DFT results

## tetragonal MgCo2Pb (space group P4/mmm, No. 123)
LDA results
formation energy per atom: 0.19 eV per atom

## rhombohedral SmMgPO (space group R-3m, No. 166)
PBEsol results
atomic volume: 18.1 A^3/atom

## NaIn2Br3 (space group Immm)
PBEsol results
low-frequency dielectric constant: 19.4

## tetragonal PbSnZnSe3 (space group I4mm, No. 107), under 4 GPa pressure
PBEsol results
remark: doubtful: the average over energy may be far from the value at the Fermi level itself, and can even change the other way
D(E) averaged from about 0.2 eV below to about 0.2 eV above EF: 0.151 states/eV per atom

## orthorhombic HfTi2Ga4 (space group Immm, No. 71), under 16 GPa pressure
r2SCAN results
largest Hf–ligand distance in the first coordination shell: 3.038 Å
ΔV/V0: -9.815 %

## monoclinic AgNi3Sn3 (space group Cm, No. 8)
r2SCAN results
formation energy per atom: -0.07 eV per atom

## tetragonal Pd4Ni3Ga (space group I4/mmm, No. 139)
MACE-MPA-0 (machine-learned potential) results
lowest q = 0 optical phonon frequency ν_opt (minus sign if imaginary): 101.8 cm-1

## triclinic Mo2O2ICl7 (space group P1, No. 1), under 1 GPa pressure
r2SCAN+rVV10 results
remark: doubtful
reciprocal of the direction-averaged inverse hole effective mass: 3.345 m₀

## monoclinic Co3CuAl2 (space group Cm, No. 8)
r2SCAN results
remark: doubtful: it relaxed to a cell whose proportions differ from the given one's by over 8%
magnetization M: 0.73 μB/atom

## orthorhombic Ag12Sn3Sb (space group Fmm2, No. 42)
SOGGA results
D(E) averaged from about 0.4 eV below to about 0.4 eV above EF: 0.252 states/eV per atom

## monoclinic WMo3 (space group P21/m, No. 11)
PET-OMat-S (machine-learned potential) results
remark: without LO-TO splitting
highest-frequency Γ mode without LO–TO splitting: 281 cm-1

## rhombohedral Sb2Te3 (space group R-3c, No. 167), uniaxial strain ε = +1% along [1-100]
SevenNet-l3i5 (machine-learned potential) results
total energy per atom referenced to zero strain: 0.112 meV per atom
uniaxial stress (tension positive): 0.097 GPa

## orthorhombic CsKNb2O6 (space group Amm2, No. 38)
LDA results
remark: doubtful: it includes the strain energy of another functional's geometry
formation energy per atom: -2.78 eV per atom

## TlNO2 (space group P3121)
MACE-MPA-0 (machine-learned potential) results
atomic volume: 18.0 A^3/atom

## orthorhombic CoNi3Se2S2 (space group Cmm2, No. 35)
optB86b-vdW results
D(E) averaged from about 0.2 eV below to about 0.2 eV above EF: 0.765 states/eV per atom
spin polarization around the Fermi energy: 24.66 %
largest local magnetic moment (spin contribution): 0.945 μB

## cubic LuVF6 (space group Fm-3m, No. 225)
r2SCAN+SOC results
largest local magnetic moment (spin contribution): 1.881 μB
maximum absolute m_orb over all atomic sites: 0.130 μB

## rhombohedral Bi6O8S (space group R-3, No. 148), under 10 GPa pressure
r2SCAN0 results
computed VBM–CBM gap: 3.47 eV

## cubic LiTiRhGe (space group F-43m, No. 216), keeping the LiHfRhGe lattice
DD-r2SCANH results
computed smallest valence-to-conduction band gap at the same k-point: 1.952 eV

## monoclinic MoAsO5 (space group C2/c, No. 15), under 4 GPa pressure
optB88-vdW results
magnetization M: 0.13 μB/atom

## monoclinic GaAsAl4N2P4 (space group Cm, No. 8), keeping the InGaAl4N2P4 lattice
HSE06 results
computed VBM–CBM gap: 1.11 eV

## FeBr4 (space group I-42m)
r2SCAN+rVV10 results
atomic volume: 29.6 A^3/atom

## tetragonal Co2FeB2 (space group P4/mbm, No. 127)
PBEsol results
theoretical density: 7.921 g cm⁻³
mean nearest-neighbour distance: 2.008 Å
lattice constant a: 5.275 Å
lattice constant c: 2.943 Å
average nearest-neighbor distance at the 6-coordinate Co site: 2.139 Å

## triclinic Y2Ag2MgGa2 (space group P-1, No. 2), C2/m ordering
LDA results
D(E) averaged from about 0.4 eV below to about 0.4 eV above EF: 0.577 states/eV per atom

## orthorhombic MgCoO2 (space group Pmmm, No. 47)
PBEsol+DMFT results
maximum PM-phase persistent d-shell moment: 2.856 μB
largest instantaneous d-shell magnetic moment: 2.880 μB

## orthorhombic Co2PtNi4 (space group Imm2, No. 44)
SevenNet-l3i5 (machine-learned potential) results
GH: 90.77 GPa
modulus of elasticity (Hill average): 242.0 GPa
VRH Poisson's ratio: 0.333
vL (polycrystal): 5.682 km s⁻¹
vt (polycrystal): 2.844 km s⁻¹
Debye temperature from elastic constants: 419.9 K

## hexagonal Pd2Cd (space group P63/mmc, No. 194)
r2SCAN-L results
formation energy per atom: -0.30 eV per atom

## CrB-type VB (space group Cmcm, No. 63)
PBEsol+DMFT results
maximum PM-phase persistent d-shell moment: 0.070 μB
largest instantaneous d-shell magnetic moment: 1.762 μB
quasiparticle mass enhancement factor m*/mb: 1.174

## Ga2Zr6SO (space group Fm-3m)
TM results
remark: doubtful: it includes the strain energy of another functional's geometry
formation energy per atom: -0.92 eV per atom

## rhombohedral Ba2TlNbO6 (space group R-3, No. 148), uniaxial strain ∥ [0001]: +1.6%, transverse dimensions constant
mBJ results
computed smallest valence-to-conduction band gap at the same k-point: 3.249 eV

## cubic NaScRuH6 (space group F-43m, No. 216), keeping the NaLaRuH6 lattice
PBEsol+U+SOC results
computed smallest valence-to-conduction band gap at the same k-point: 2.038 eV

## orthorhombic CsPbI3 (space group Cmcm, No. 63), -0.8% isotropic strain within the (001) plane
PET-OMAD-S (machine-learned potential) results
total energy per atom referenced to zero strain: 0.366 meV per atom
average in-plane normal stress (+ tensile, − compressive): -0.171 GPa

## monoclinic RbTaP2O8 (space group C2/m, No. 12)
PBEsol results
atomic volume: 16.0 A^3/atom